Calculated properties

[rev-vdW-DF2//r2SCAN+rVV10] bare tungsten(110), reaction HfCp(NMe2)3 → C11H22HfN3* + H* (by C-H scission; HfCp(NMe2)3 = (cyclopentadienyl)tris(dimethylamido)hafnium) at a full inhibitor layer of 1-octanethiol (bound by OctSH → C8H17S* + ½ H2; 6.1 per nm²), A = 1.48 nm² per cell (remark: not checked against measurements; from a constrained structure, not a true saddle; the inhibitors move aside, over an unknown barrier): E_TS relative to the separated reactants = 13.61 eV, activation barrier relative to the adsorbed state = 14.05 eV, E_TS(inhibited) − E_TS(uninhibited), each at its best site = 16.28 eV
[transition-state theory on ωB97M-V//r2SCAN+rVV10] α-cristobalite SiO2(101) with 4.9 single silanols per nm², reaction Ru(PhEt)(Et-chd) → Ru(PhEt)* + Et-chd (with further changes of bonds; Ru(PhEt)(Et-chd) = (1-ethyl-1,4-cyclohexadiene)(ethylbenzene)ruthenium), 1.63 nm² cell, gas at 10 Pa (remark: r2SCAN+rVV10 missed its lab check on sticking probabilities; a lower path may exist; other bonds change too; the saddle covers only part of the step; the saddle may be that of another motion; with estimated vibrations): log10 of the net rate per site in s⁻¹ at 150 °C, for this reaction in the absence of competing ones = -12.0, log10 of the net rate per site in s⁻¹ at 250 °C, for this reaction in the absence of competing ones = -10.1, log10 of the net rate per site in s⁻¹ at 350 °C, for this reaction in the absence of competing ones = -8.8, log10 of the net rate per site in s⁻¹ at 450 °C, for this reaction in the absence of competing ones = -7.8